r²SCAN+rVV10 run on HfO2(001) (P42/nmc)/C(100) (Fd-3m) junction finished: shortest distance across the interface = 1.43 Å, dipole-induced potential shift at the interface = -1.02 eV
r²SCAN run on Y4GeN3 [P63/mmc] finished: computed bandgap energy = 0.00 eV
r²SCAN+rVV10 with HSE06 band edges run on LaAlO3(110) (Pm-3m) covered by VRh3(110) (Pm-3m) (remark: this method failed a lab check: a barrier's change between two metals on one substrate) finished: n-type barrier height = 1.31 eV, p-type barrier height = 3.56 eV
r²SCAN+rVV10 run on MgTe2O5(010) (Pbcn)/BaTe2(100) (I4/mcm) junction finished: separation work = 0.527 J m⁻², shortest distance across the interface = 2.68 Å, dipole-induced potential shift at the interface = -0.106 eV
r²SCAN+rVV10 with HSE06 band edges run on 6H SiC(10-10) covered by Os(10-11) (P63/mmc) (remark: this method failed a lab check: a barrier's change between two metals on one substrate) finished: n-type barrier height = 1.56 eV, p-type barrier height = 1.36 eV
r²SCAN+rVV10 run on Fm-3m RbF(100) on P-4m2 AlGaAs2(112) [zincblende (110)], fit 3 finished: separation work = 0.173 J m⁻², shortest distance across the interface = 3.46 Å, dipole-induced potential shift at the interface = -0.260 eV
r²SCAN+rVV10 with HSE06 band edges run on P-3m1 SnSe2(0001) on F-43m GaAs(111)B finished: VBO (SnSe2 relative to GaAs) = -0.959 eV, CBO (SnSe2 relative to GaAs) = -0.996 eV
r²SCAN+rVV10 run on In(101) (I4/mmm)/PtCoO2(0001) (R-3m) junction finished: separation work = 4.33 J m⁻², shortest distance across the interface = 2.54 Å, contact potential difference = -1.29 eV